According to r2SCAN+U+rVV10, Cu3PdO4 (Cmmm) (remark: the magnetic order is undecided) has a largest local moment of 0.67 Bohr magnetons, a magnetisation μ<sub>0M</sub> of 0.00 T and a magnetic energy difference ΔE = E<sub>other</sub> − E<sub>FM</sub> (lowest-energy other order) of -23 meV per magnetic atom. At the r2SCAN+U+rVV10 level, trigonal YCoTiI<sub>7</sub> (P-3) shows an E<sub>f</sub> of -1.03 eV per atom. According to r2SCAN+rVV10, MoMn3AlAs4 (P21/m) (remark: the magnetic order is undecided) has a net magnetic moment μ of 0.42 μB per atom. According to r2SCAN, monoclinic Sc<sub>3</sub>MoN<sub>4</sub> (P2/c) has a volumetric mass density of 5.46 g/cc, an energy relative to the most stable decomposition products of -7 meV atom⁻¹ and a cohesive energy E<sub>c</sub> of 6.39 eV per atom. At the r2SCAN level, tetragonal Ba<sub>2</sub>MoN<sub>2</sub> (I4/m) (remark: the magnetic order is undecided) shows a net magnetic moment μ of 0.10 μB per atom. According to r2SCAN, tetragonal Zr<sub>5</sub>Ge<sub>4</sub> (P4<sub>1</sub>2<sub>1</sub>2) has a net magnetic moment μ of 0.00 μB per atom. At the r2SCAN level, orthorhombic Sr<sub>2</sub>NiGa<sub>5</sub>Si (Amm2) shows a volumetric mass density of 5.62 g/cc, an energy relative to the most stable decomposition products of 50 meV atom⁻¹, a cohesive energy E<sub>c</sub> of 3.50 eV per atom and a density of states at the Fermi energy of 0.33 per eV per atom. At the r2SCAN+rVV10 level, orthorhombic Ru<sub>3</sub>Te<sub>5</sub> (Pmn2<sub>1</sub>) shows a volumetric mass density of 8.81 g/cc, an energy relative to the most stable decomposition products of 89 meV atom⁻¹, a cohesive energy E<sub>c</sub> of 4.37 eV per atom and a density of states at the Fermi energy of 0.22 per eV per atom. According to r2SCAN, cubic Hf<sub>3</sub>Au<sub>4</sub>In<sub>5</sub> (P-43m) has a net magnetic moment μ of 0.00 μB per atom. At the r2SCAN level, tetragonal Ba<sub>2</sub>PtSiO<sub>6</sub> (P4<sub>1</sub>) shows an E<sub>f</sub> of -2.37 eV per atom. According to PBEsol+DMFT at 600 K with a fixed double counting, paramagnetic, tetragonal TcMn<sub>2</sub>Os (P4/mmm) (double counting: fixed, kelvin: 600) has an energy gap from paramagnetic DMFT of 0.0 eV, a largest screened local moment along one axis from paramagnetic DMFT of 2.60 Bohr magnetons and a largest equal-time local moment ⟨m_z²⟩^(1/2) from dynamical mean-field theory (DMFT) of 3.03 Bohr magnetons. According to r2SCAN+rVV10, P4S5 (P21) has a net magnetic moment μ of 0.00 μB per atom. At the r2SCAN level, W2NiC2 (Imm2) shows a volumetric mass density of 14.26 g/cc, an energy relative to the most stable decomposition products of 84 meV atom⁻¹, a cohesive energy E<sub>c</sub> of 7.22 eV per atom and a density of states at the Fermi energy of 0.31 per eV per atom. At the r2SCAN level, the (103) facet of orthorhombic WMnB (Fmmm) shows a surface energy per unit area of 2.75 J m-2. At the r2SCAN level, orthorhombic Ti<sub>3</sub>Ta<sub>3</sub>Mn<sub>6</sub>Ge<sub>5</sub>Si (Amm2) shows a volumetric mass density of 8.65 g/cc, an energy relative to the most stable decomposition products of 20 meV atom⁻¹, a cohesive energy E<sub>c</sub> of 5.01 eV per atom and a density of states at the Fermi energy of 0.38 per eV per atom. According to r2SCAN, rhombohedral SrScRhS<sub>4</sub> (R3m) has a net magnetic moment μ of 0.00 μB per atom. According to r2SCAN+U, trigonal Li<sub>2</sub>Mn<sub>9</sub>GeO<sub>12</sub> (P3m1) has an atomic volume of 12.7 Å³ per atom. According to r2SCAN, Ba2CuTiN3 (P4/nmm) has a volumetric mass density of 5.77 g/cc, a cohesive energy E<sub>c</sub> of 4.89 eV per atom and a density of states at the Fermi energy of 0.028 per eV per atom. According to r2SCAN+U, orthorhombic Co<sub>2</sub>IrO<sub>4</sub> (C222<sub>1</sub>) has a calculated E<sub>gap</sub> of 0.00 eV. According to HSE06+D3, Rh2Te6O15 (R-3) has a calculated smallest direct band-gap energy E<sub>g</sub>,dir of 2.03 eV, a volumetric mass density of 6.48 g/cc and an energy relative to the most stable decomposition products of 87 meV atom⁻¹. According to r2SCAN+U+rVV10, monoclinic SnV<sub>2</sub>O<sub>5</sub> (P2<sub>1</sub>/c) has an atomic volume of 10.8 Å³ per atom. At the r2SCAN level, YIn3O3 (Cmc21) shows a net magnetic moment μ of 0.00 μB per atom. At the r2SCAN level, rhombohedral Sc<sub>5</sub>C<sub>2</sub> (R-3m) shows an atomic volume of 19.2 Å³ per atom. At the HSE06 level, CsFeSiO4 (Imm2) shows a calculated E<sub>gap</sub> of 4.86 eV. At the r2SCAN+rVV10 level, La2MgPtSe5 (P21/c) shows an atomic volume of 25.3 Å³ per atom. At the r2SCAN+rVV10 level, rhombohedral BiSnTe<sub>3</sub> (R-3) shows an atomic volume of 35.8 Å³ per atom. At the r2SCAN level, tetragonal Sc<sub>2</sub>Co<sub>2</sub>In (P4/mbm) shows a volumetric mass density of 6.17 g/cc, an energy relative to the most stable decomposition products of 97 meV atom⁻¹, a cohesive energy E<sub>c</sub> of 4.28 eV per atom and a density of states at the Fermi energy of 0.78 per eV per atom. At the r2SCAN level, monoclinic ZrSi<sub>2</sub>O<sub>6</sub> (C2/c) shows an atomic volume of 12.8 Å³ per atom. According to r2SCAN, triclinic AgZrO<sub>3</sub> (P-1) has a calculated smallest direct band-gap energy E<sub>g</sub>,dir of 0.63 eV. According to r2SCAN+U, MnTaO4 (I41md) has a stabilization energy of the best altermagnetic state over the best non-altermagnetic state of -61.4 meV per magnetic atom. According to r2SCAN+rVV10, the (102) surface of Sr8CoBi3N3 (P4/mmm) has a surface energy per unit area of 0.88 J m-2. According to r2SCAN, orthorhombic Hf<sub>3</sub>N<sub>4</sub> (Cmcm) has an E<sub>f</sub> of -1.85 eV per atom.